First-principles data

According to rev-vdW-DF2//r²SCAN+rVV10, the reaction O-H* + SiMe3(NMe2) → O-SiMe3* + HNMe2 (first ligand exchange) on hydroxylated monoclinic HfO2(-111), with 2.3 terminal OH, 2.3 bridging OH and 2.3 H2O per nm² (1.31 nm² cell) (remark: not checked against measurements; the by-product is still bonded) has a reaction energy (from the separated reactants to the adsorbed products, before desorption) of -0.23 eV.
At the transition-state theory on rev-vdW-DF2//r²SCAN+rVV10 level, HfCl4 adsorbed on a full inhibitor layer of 1,3-dimethylimidazol-2-ylidene (bound by IMe + H* → C5H9N2*; 0.7 per nm²) on non-crystalline SiO$_{2}$ with 4.1 surface OH groups per square nanometer (surface cell area 1.45 nm², p = 10 Pa) (remark: not checked against measurements; one patch of a glass that a learned potential made; the slab has a lower form; with estimated vibrations) shows a log10 of the equilibrium fractional coverage by the intact molecule, ignoring reactions (250 °C) of 0.0.
At the r²SCAN with semicore states level, an O atom (bonded to 1 In and 2 Ga at 1.81 to 2.15 Å) in a-InGaZnO$_{4}$ cooled at a rate of 3 × 10¹² K/s (quenched, defect-free, sample ID 5) (remark: such values missed their lab check; a learned potential made the glass) shows a quadrupole coupling C_Q of ¹⁷O of 5.18 MHz.
At the PBEsol level, the band of the up-and-down vibration of H bonded to three Ru (one mode per cell) at the reacting site before the step Cl* + H* → HCl (earlier: HCl dissociates at a bond to H) on uncovered (0001) face of ruthenium (cell area 1.0 nm²) (remark: not checked against measurements) shows an infrared intensity (per cell, field normal to the surface) of 0.0 km/mol.
At the PBEsol ΔSCF on r²SCAN+rVV10 geometries level, a C atom (bonded to 2 O and C, and to Si of the surface) of intact adsorbed CF3COOH on clean (100) surface of silicon with p(2×2) ordering of buckled dimers (adsorbed at an areal density of 0.85/nm²) (remark: not checked against measurements; at best metastable, as a reacted form is lower) shows a core-level C 1s binding-energy shift (relative to C bonded to 2 O and C in gaseous CF3COOH) of -3.99 eV.
According to ωB97M-V//r²SCAN+rVV10, H2O2 adsorbed on hydroxylated rutile SnO2(110), with 4.7 terminal OH and 4.7 bridging OH per nm² (coverage 0.78 per nm², intact) (remark: not checked against measurements; depends on the slab's thickness) has an adsorption energy (negative if bound) of -0.59 eV.
At the PBE0-D3(BJ)//ωB97X-D3(BJ) level, the gas-phase ion-pair formation e⁻ + SiH2(NEt2)2 → SiH2(NEt2)⁻ + NEt2⁺ (rearranged) + e⁻ (remark: not checked against measurements) shows a thermochemical threshold energy at 0 K of 7.89 eV.
At the r2SCAN level, the γ-line for a rigid shift of 1/6[11$\bar{2}$] on the (111) plane of ZnS (F$\bar{4}$3m, no. 216) (glide set, ε$_{zz}$ = +3% with z normal to the slip plane, energies as enthalpies at the resulting constant σ$_{zz}$) (remark: not checked against measurements) shows a unstable stacking fault energy (relaxed only along the normal) of 675 mJ/m², a fraction of the slip at the energy's maximum (relaxed only along the normal) of 0.5, a greatest restoring stress (relaxed only along the normal) of 10.31 GPa and a fault energy after the whole slip (relaxed only along the normal) of 6.2 mJ/m².
At the HSE06-D3//r²SCAN+rVV10 level, acetic acid adsorbed on bare hexagonal La2O3(0001) (not dissociated, surface concentration 0.83E14 cm-2) (remark: at best metastable, as a reacted form is lower in r2SCAN+rVV10) shows an adsorption energy (negative if bound) of -1.15 eV.
At the PBE0-D3(BJ)//ωB97X-D3(BJ) level, the gas-phase ion-pair formation e⁻ + ZnEt(OH) → Zn(OH)⁻ + C2H5⁺ + e⁻ (remark: not checked against measurements) shows a thermochemical threshold energy at 0 K of 9.54 eV.
According to ωB97X-D3(BJ), gaseous RuH2(PF3)4⁺ (doublet, cation of: dihydridotetrakis(trifluorophosphine)ruthenium) has a lowest Hirshfeld spin population on one trifluorophosphine ligand of 0.07 and a highest Hirshfeld spin population on one trifluorophosphine ligand of 0.15.
At the PBEsol level, GaN (P63mc) (wurtzite structure, in biaxial tension in (10-10), equal strains in the plane, free along its normal) shows a mean in-plane true stress (at 0.8% biaxial strain) of 3.02 GPa, a mean in-plane true stress (at 2% biaxial strain) of 7.31 GPa, a mean in-plane true stress (at 4% biaxial strain) of 13.8 GPa, a mean in-plane true stress (at 6% biaxial strain) of 19.3 GPa, a mean in-plane true stress (at 8% biaxial strain) of 23.9 GPa and a mean in-plane true stress (at 10% biaxial strain) of 27.5 GPa.